With r2SCAN, we obtain for Gd$_{12}$Al$_{16}$Si$_3$O$_{48}$ in R3, no. 146 a bulk modulus of 172 GPa.

With r2SCAN, we obtain for Ba2DySbO6 in Fm-3m a bulk modulus of 147 GPa.

Calculations on Hg$_2$Ti$_4$N$_3$ in P$\bar{3}$m1, no. 164 with r2SCAN yield a bulk modulus of 164 GPa.

Calculations on CaCo$_2$Pt$_{10}$Sn$_3$ in P4/mmm, no. 123 with r2SCAN yield a bulk modulus of 185 GPa.

Calculations on Nb$_2$O$_2$F$_3$ in C2/c, no. 15 with r²SCAN+rVV10 yield a bulk modulus of 109 GPa.

Calculations on KLiAu in P4/nmm, no. 129 with PBEsol yield a bulk modulus of 16 GPa.

With r²SCAN+rVV10, we obtain for Be$_3$TeSe$_2$ in Cmc2$_1$, no. 36 a bulk modulus of 73 GPa.

Calculations on Ag$_2$PtS$_3$ in C2/m, no. 12 with r²SCAN+rVV10 yield a bulk modulus of 54 GPa.

Calculations on Li$_7$O$_3$F in P$\bar{3}$m1, no. 164 with r2SCAN yield a bulk modulus of 80 GPa.

With r²SCAN+U+rVV10, we obtain for YAgP2S6 in Cc a bulk modulus of 27 GPa.

With r2SCAN, we obtain for pyrochlore Tl$_2$Mn$_2$O$_7$ a bulk modulus of 203 GPa.

With r2SCAN, we obtain for RhGeP in Pmn2$_1$, no. 31 a bulk modulus of 158 GPa.

Calculations on BaTi$_6$O$_{13}$ (barium hexatitanate) in P$\bar{1}$, no. 2 with r2SCAN yield a bulk modulus of 137 GPa.

Calculations on Mo$_{23}$Rh$_4$Al$_3$ in P4/nmm, no. 129 with r2SCAN yield a bulk modulus of 255 GPa.

With r2SCAN, we obtain for RaPdSi in P21/c a bulk modulus of 46 GPa.

In the lab, CaCrO4 (I41/amd) shows a bulk modulus of 103.7 GPa. With r²SCAN+U, we obtain for zircon-type calcium chromate a bulk modulus of 80 GPa.

With r²SCAN+rVV10, we obtain for NaCaMgHfCo$_3$Si$_3$ in P4/nmm, no. 129 a bulk modulus of 45 GPa.

With r2SCAN, we obtain for LiAl$_3$ in I4/mmm, no. 139 a bulk modulus of 68 GPa.

Calculations on ScAl$_3$Te$_6$ in P$\bar{3}$1c, no. 163 with r²SCAN+rVV10 yield a bulk modulus of 14 GPa.

With r²SCAN+rVV10, we obtain for Ga$_3$Al$_2$O$_6$(AsO$_4$) in R$\bar{3}$, no. 148 a bulk modulus of 147 GPa.

With r²SCAN+rVV10, we obtain for LiSc$_2$Zr$_3$Pt$_4$AuPb$_2$Sn$_3$ in I$\bar{4}$m2, no. 119 a bulk modulus of 124 GPa.

Calculations on Sr$_3$Sn$_2$Se$_5$ in C2/m, no. 12 with r²SCAN+rVV10 yield a bulk modulus of 49 GPa.

Calculations on SnVO$_2$ in R$\bar{3}$m, no. 166 with r2SCAN yield a bulk modulus of 133 GPa.

With r2SCAN, we obtain for LiCoC$_4$O$_4$ in P$\bar{4}$3m, no. 215 a bulk modulus of 31 GPa.

With PBEsol, we obtain for Ti$_4$SiB$_7$ in Pmmm, no. 47 a bulk modulus of 242 GPa.

Calculations on Ge$_4$Se$_3$S in Pm, no. 6 with r²SCAN+rVV10 yield a bulk modulus of 29 GPa.

With r²SCAN+rVV10, we obtain for Na$_4$Sn$_3$GeP$_4$ in P3m1, no. 156 a bulk modulus of 37 GPa.

Calculations on NaSmS2 in R-3m with r²SCAN+rVV10 yield a bulk modulus of 49 GPa.

Calculations on Li$_6$WO$_6$ in R$\bar{3}$, no. 148 with PBEsol yield a bulk modulus of 70 GPa.

With r2SCAN, we obtain for Na$_3$CuNb$_4$O$_{12}$ in P$\bar{1}$, no. 2 a bulk modulus of 84 GPa.

With r²SCAN+rVV10, we obtain for LiBeB5As in C2/m a bulk modulus of 144 GPa.

Calculations on Sc$_2$RuAl$_3$ in P6$_3$/mmc, no. 194 with r2SCAN yield a bulk modulus of 119 GPa.